DFT results

YRh₄Ga₂Al [R3̄m, No. 166], neutral Rh vacancy (VRh) (11-fold site), pure-element reservoirs, 32-atom supercell by BEEF-vdW (remark: doubtful: it includes the strain energy of another functional's geometry) -> ΔE_f 1.05 eV